SrHfP2O8 (C2/m, monoclinic) was studied in PBEsol+U (remark: doubtful), where its hole effective mass (harmonic mean over directions) equals 4.742 m_e.

InAlO3 (R32) was studied in mTASK (remark: doubtful), where its hole effective mass (harmonic mean over directions) equals 1.258 m_e.

Within PBEsol, Cu2SnSiS4 (I-42m) is found to have a hole effective mass (harmonic mean over directions) of 0.477 m_e.

H2InIBr4 (P1, triclinic) was studied in HSE06+D3(BJ) (remark: doubtful), where its hole effective mass (harmonic mean over directions) equals 1.556 m_e.

Within PBEsol, ordered ZnS0.2Te0.8 (I-4, tetragonal) is found to have a hole effective mass (harmonic mean over directions) of 0.225 m_e, a Voigt–Reuss–Hill shear modulus of 25.90 GPa, a VRH-averaged elastic modulus E of 67.12 GPa, an elastic stiffness constant C11 of 83.72 GPa and an elastic stiffness constant C12 of 36.99 GPa.

Li2BaHfO4 (I-42m, tetragonal) was studied in PBEsol+U, where its hole effective mass (harmonic mean over directions) equals 1.394 m_e, its Voigt–Reuss–Hill shear modulus equals 29.28 GPa, its VRH-averaged elastic modulus E equals 77.76 GPa, its elastic stiffness constant C11 equals 148.6 GPa and its elastic stiffness constant C12 equals 57.34 GPa.

PbZrP2O8 (P-3m1, trigonal) was studied in PBEsol (remark: doubtful), where its hole effective mass (harmonic mean over directions) equals 4.165 m_e.

Within r2SCAN, NaAg2Cl3 (I4/mmm, tetragonal) is found to have a hole effective mass (harmonic mean over directions) of 0.758 m_e.

Pb6S3Se2Te (C2/m, monoclinic) was studied in PBEsol (remark: doubtful: the gap is so narrow that the bands may be inverted), where its hole effective mass (harmonic mean over directions) equals 0.102 m_e.

Within LDA, SrGaTaO5 (C2/c) is found to have a hole effective mass (harmonic mean over directions) of 2.496 m_e.

Within r2SCAN, HgPb2ICl3 (Cm, monoclinic) is found to have a hole effective mass (harmonic mean over directions) of 0.716 m_e and a max. Γ phonon freq. (computed cell) of 181.8 1/cm.

CsAcSSe (R3m, rhombohedral) was studied in AM05 (remark: doubtful), where its hole effective mass (harmonic mean over directions) equals 0.903 m_e.

Cs2SrMgBr6 (Fm-3m) was studied in AM05+U (remark: doubtful), where its hole effective mass (harmonic mean over directions) equals 1.395 m_e.

GaAlPSb (P3m1, trigonal) was studied in r2SCAN, where its hole effective mass (harmonic mean over directions) equals 0.186 m_e.

Within PBEsol, YSc2InN4 (I-4m2, tetragonal) is found to have a hole effective mass (harmonic mean over directions) of 0.392 m_e, a Voigt–Reuss–Hill shear modulus of 125.9 GPa, a VRH-averaged elastic modulus E of 309.0 GPa, an elastic stiffness constant C11 of 338.5 GPa and an elastic stiffness constant C12 of 109.9 GPa.

Al2BP2As (I-4m2) was studied in LDA, where its hole effective mass (harmonic mean over directions) equals 0.288 m_e.